{"compound": "aqueous cleavage of the Hf-O bond of Hf(OH)3-OAl(OH)2(H2O) (a cluster model of doped or mixed HfO2) by F⁻", "system": "3 further explicit waters, etchant at 1 mol/L, a path on which the metal first binds the new group", "method": "ωB97M-V/SMD//B3LYP-D4", "remark": "this method missed its lab check; includes the metal's uptake of water; the metal may hold too few waters; forms with a further bridge, which can be much lower, were left out", "electronic energy of the second transition state relative to the separated reactants (Hf-O breaks) [kJ/mol]": -150.4}